[rVV10] Hf4Te3Se in I4mm: formation enthalpy = -0.7 eV/atom
[SevenNet-l3i5 (machine-learned potential)] In2O2Sr2Te3 in C2/m, no. 12: min. optical phonon freq. at Γ (imag. as negative) = 17.67 cm⁻¹
[r2SCAN meta-GGA] Al4AsN2P in P3m1, no. 156: mean atomic volume = 15 Å³/atom
[r2SCAN meta-GGA] Cs2SnCl2I2 in I4/mmm, +1.6% biaxial strain in the (100) plane (remark: without LO-TO splitting): highest phonon wavenumber at q = 0 (without LO–TO splitting) = 112 cm⁻¹
[MACE-MPA-0 (machine-learned potential)] AlMg2Ru in P63/mmc, no. 194: mean atomic volume = 18 Å³/atom
[r2SCAN+D3(BJ)-ATM] AgAsO4Zn in I-4, no. 82: min. optical phonon freq. at Γ (imag. as negative) = 58.51 cm⁻¹, average high-frequency dielectric constant = 3.490, directionally averaged long-wavelength refractive index = 1.868, optical anisotropy Δn (n_e − n_o) = -0.062
[DFT (PBEsol)] RbICl in P1, on the lattice of KICl: calculated bandgap = 1.7 eV
[DFT (PBEsol)] HfNbInC in P-3m1: B_0 = 156 GPa
[DFT (PBEsol)] AlCu2Te4Tl in I-42m, no. 121: B_0 = 51 GPa
[EAM (force field)] AgTiZr in I4mm, no. 107 (remark: without LO-TO splitting): highest phonon wavenumber at q = 0 (without LO–TO splitting) = 222 cm⁻¹
[r2SCAN+D3(BJ)-ATM] AsCa3F3 in P21/m, no. 11: calculated bandgap = 1.1 eV
[r2SCAN meta-GGA] AgAuS4 in P2/c, no. 13 (remark: without LO-TO splitting): highest phonon wavenumber at q = 0 (without LO–TO splitting) = 481 cm⁻¹
[MACE-MPA-0 (machine-learned potential)] WAlO4 in Cmmm, +3.6% biaxial strain in the (010) plane (remark: doubtful: it relaxed to a cell whose proportions differ from the given one's by over 8%; without LO-TO splitting): highest phonon wavenumber at q = 0 (without LO–TO splitting) = 682 cm⁻¹
[vdW-DF2] A-type Y2O3 in P-3m1: calculated bandgap = 4.1 eV; vs observed: Y2O3 (Ia-3): band gap 5.6 eV (approximate value)
[PET-OMAD-S (machine-learned potential)] Ga5N2As3 in Imm2: min. optical phonon freq. at Γ (imag. as negative) = 57.20 cm⁻¹
[r2SCAN+D3(BJ)] Ba2BrInO3 in P4/nmm, no. 129: min. optical phonon freq. at Γ (imag. as negative) = 39.43 cm⁻¹, average high-frequency dielectric constant = 4.004, directionally averaged long-wavelength refractive index = 2.001